Computed values

the gas-phase reaction Hf(NEtMe)4 + NH3 → Hf(NH2)(NEtMe)3 + HNEtMe was studied in ωB97M(2)//PBE0-D3(BJ) (remark: not checked against measurements), where its reaction enthalpy at 298 K equals 6.9 kJ/mol.
Within r2SCAN-D4//PBE0-D3(BJ), the gas-phase reaction Al(EtCp)(CH3)2 → Al(cyclo[C(CH2CH2)CHCHCHCH])(CH3) + CH4 (remark: not checked against measurements) is found to have a reaction enthalpy at 298 K of 61.4 kJ/mol.
Within ωB97M-V//PBE0-D3(BJ), the gas-phase reaction B(nBu)Cl2 → BHCl2 + C4H8 (C4H8: 1-butene) (remark: not checked against measurements) is found to have a reaction enthalpy at 298 K of 137.0 kJ/mol, a Gibbs energy of reaction at 298 K and 1 bar of 88 kJ/mol, a Gibbs energy of reaction at 500 K and 1 bar of 53 kJ/mol and a Gibbs energy of reaction at 700 K and 1 bar of 18 kJ/mol.
the gas-phase reaction CH3C(O)OH + SiH(NH2)3 → H2 + Si(NH2)3(OC(O)(CH3)) (second reactant: a molecular model of a hydride on nitride; surface modeled: silicon nitride) was studied in PBE0-D3(BJ)//ωB97X-D3(BJ) (remark: not checked against measurements), where its reaction enthalpy at 298 K equals -101.3 kJ/mol.